Simulation summary

WSi₂ (space group I4/mmm), P at an interstitial site, ground-state site, P next to 4 Si and 3 W, Si displaced from lattice positions, reference P2(g) / r²SCAN+rVV10 on rescaled r²SCAN geometries (remark: not checked against measurements) / solution energy (without zero-point energy) 5.52 eV / solution energy (with zero-point energy from r2SCAN) 5.58 eV
amorphous LaAlO3, one H2 molecule, at one cell's lowest site, centred 2.4 Å from the nearest atom of the undisturbed glass, closest contact H to O 2.29 Å / PBE0-D3(BJ) on r²SCAN+rVV10 geometries (remark: not checked against measurements; a learned potential made the glass) / solution energy (from the free gas, negative if bound) 0.05 eV
Tl interstitial in a-Al₂O₃, net charge +2, Fermi energy at midgap, cell average over ground-state sites / PBEsol on r²SCAN geometries (remark: not checked against measurements; a learned potential made the glass; charge or spin leaves the guest in some cells; the glass settled further in some cells; this method may prefer other sites) / solution energy (against bulk Tl) 2.83 eV / solution energy (against a free Tl atom) 0.44 eV
TaC (space group Fm3̄m), Re at an interstitial site / PBEsol on r²SCAN geometries (remark: not checked against measurements) / solution energy (against bulk Re) 10.75 eV